Computed values

Within r2SCAN with spin-orbit coupling, Mg3ZnTe4 [P-43m] is found to have a Δ_SO (r2SCAN+SOC) of 0.835 eV, a VB-edge spin splitting Δ_v from r2SCAN of 0.000 meV, a CB-edge spin splitting Δ_c from r2SCAN of 0.000 meV, a linear spin-splitting coefficient at the conduction band minimum (r2SCAN) of 0.00 eV Å and a Rashba contribution to the spin texture at the conduction band edge (r2SCAN) of 0.00 %.